Computed values

| Compound | Symmetry | Method | Cell volume per atom [Å^3/atom] |
|---|---|---|---|
| Sr2HgO2Cl2 | C2/m | r2SCAN-L | 22.3 |